DFT results

Crystal	Case	Method	Remark	Result
an O vacancy near the interface of SiO2 on Si0.5Ge0.5(001) strained to Si	0.9 Å into the Si0.5Ge0.5 from interface 1, total charge 0, reaction: among the atoms of Si-Si + NH3, a step that breaks N-H and forms Si-H	r2SCAN+rVV10	one path at one site in one model; not checked against measurements	relative energy of the initial state (zero: separated neutral site and NH₃ gas molecule) -0.58 eV; energy of the reaction-path end point relative to the neutral site and NH₃ at infinite separation -1.00 eV
oxygen monovacancy in the near-interface region of nitrogen-incorporated SiO₂ on the 4H-SiC polar faces	0.4 Å into the amorphous SiO2 from interface 1, the Si face, (0001), of 4H-SiC against nitrided SiO2, total charge 0, reaction: Si-Si + NH3 → Si-NH2 + H-Si	RPBE	one path at one site in one model; an end point may not be fully relaxed; may include a change elsewhere in the stack; the path dips below its start; not checked against measurements	relative energy of the initial state (zero: separated neutral site and NH₃ gas molecule) 0.62 eV